First-principles data

| Formula | Symmetry | Case | Method | Remark | Q_Bader(Al), q = -1 [e] | Q_Bader(Al), q = -3 [e] |
|---|---|---|---|---|---|---|
| hafnium silicate | I41/amd | Al in an interstitial position (Al_{i}) | DFT-r2SCAN | the guest may have taken a host atom's site; may be far off, from a poor partition | 2.57 | 2.40 |